Crystal, Symmetry, Method, Result
LaAgSn2(P2S6)2, P1, DFT (r2SCAN), density 3.56 g/cm³; energy above competing phases 11 meV/atom; cohesive energy 3.76 eV/atom
MgCoCr4O8, F-43m, the spin-polarised Bethe-Salpeter equation (on G0W0's levels from HSE06), energy of the lowest d-d exciton by the Bethe-Salpeter equation 0.43 eV